Sr3SO6, two-dimensional (2D) nanosheet
functional: PBEsol
ionization potential (IP): 4.23 eV

trigonal VTeSe (space group P3m1, #156)
functional: PBE+D3(BJ)
total magnetic moment per atom: 0.26 μB per atom

scheelite hafnium germanate
functional: PBE
remark: doubtful
hole effective mass mh* harmonically averaged over directions: 1.429 m_e

orthorhombic GeSi4C4Sn (space group Imm2, #44)
functional: PBE
formation energy: 0.09 eV per atom

monoclinic scandium indium gallium nitride (Sc2InGa3N6) (space group Pm, #6), biaxial ε∥ = -1.5%, (010) plane
functional: PBEsol
unit cell dimension a: 5.284 angstrom
b-axis lattice constant: 3.142 angstrom
c-axis lattice parameter: 7.477 angstrom
mass density: 6.660 g/cm3
average nearest-neighbour interatomic distance: 2.113 angstrom
distance from scandium to the closest atom in its first coordination shell: 2.176 angstrom

monoclinic tantalum niobium oxide (TaNbO5) (space group Pm, #6), uniaxial [100] strain of -2.25%, laterally clamped
functional: GW (G0W0 from PBE)
calculated electronic band gap: 2.96 eV

TaV2N3 (space group Cm)
functional: revTPSS
density of electronic states g(E) within roughly 0.2 eV on either side of the Fermi level: 0.110 states/eV per atom

trigonal MgSiNSb (space group P3m1, #156), +1% strain applied along the [0001] axis
functional: revPBE
lowest optical phonon frequency at Γ (imaginary shown as negative): 123.1 cm-1

Zn4SSe3 (space group Pm)
functional: PBEsol
average distance from the Zn site to its 4 nearest neighbors: 2.413 angstrom

tetragonal ordered Sc0.75In0.25N (space group P4/mmm, #123)
functional: RPBE
bulk elastic modulus: 170 GPa

tetragonal CsPbBr2I (space group P4/mmm, #123), uniaxial [110] strain of +1.6%, laterally clamped
functional: PBEsol
energy relative to the unstrained structure: 1.051 meV atom⁻¹
uniaxial stress (+ tensile, − compressive): 0.509 GPa

tetragonal CdHgSeTe (space group I-4m2, #119)
functional: PBE
formation energy: -0.34 eV per atom

HfZrTiN3 (space group P3m1)
functional: AM05
remark: doubtful: it includes the strain energy of another functional's geometry
formation energy: -2.05 eV per atom

rhombohedral Ti-Pt compound TiPt (space group R-3m, #166)
functional: PBE
density of electronic states g(E) within roughly 0.2 eV on either side of the Fermi level: 1.349 states/eV per atom
average Fermi velocity: 3.291 10⁵ m/s
E − E(CsCl-type): 213.1 meV atom⁻¹

AlBN2 (space group P-4m2), +2% biaxial strain in the (100) plane, other dimensions held
functional: PBE
remark: without LO-TO splitting
highest optical phonon frequency at Γ: 895 cm-1

cubic Ni-Fe compound Ni3Fe (space group Fm-3m, #225)
functional: AM05
remark: doubtful
density of electronic states g(E) within roughly 0.2 eV on either side of the Fermi level: 0.945 states/eV per atom
spin polarization near the Fermi level: -49.01 %